| Crystal | Space group | Method | Magnetic moment [μ_B/atom] |
|---|---|---|---|
| Pt<sub>2</sub>Sr<sub>2</sub>Si | No. 15 | r2SCAN+rVV10 | 0.00 |